HSE06 hybrid DFT run on wurtzite GaN in P63mc, Tc on Ga's site, net spin 2 μB at charge +2 and 1 μB at charge +1 finished: mass-weighted displacement ΔQ between charge states +2 and +1 = 1.38 amu^½ Å, ΔR_max between charge states +2 and +1 = 0.08 Å
HISS run on β-Si3N4, P_Si, N↑ − N↓ equivalent to 1 μB at q = -2 and 0 μB at q = -3 (remark: it has rearranged away from the named sites; one charge is never the lowest (negative U)) finished: mass-weighted displacement ΔQ between charge states -2 and -3 = 2.19 amu^½ Å, ΔR_max between charge states -2 and -3 = 0.27 Å
DD-r2SCAN run on α-Al2O3 in R-3c, No. 167, S_O, N↑ − N↓ equivalent to 1 μB at q = +1 and 0 μB at q = 0 (remark: one charge is never the lowest (negative U)) finished: mass-weighted displacement ΔQ between charge states +1 and 0 = 1.35 amu^½ Å, ΔR_max between charge states +1 and 0 = 0.14 Å
HISS run on monoclinic HfO2, V_O, O site in a shell of 4 Hf, mean radius 2.20 Å, charge states +1 and 0 with net moments of 1 μB and 0 μB respectively, the +1 state being metastable finished: mass-weighted displacement ΔQ between charge states +1 and 0 = 2.93 amu^½ Å, ΔR_max between charge states +1 and 0 = 0.10 Å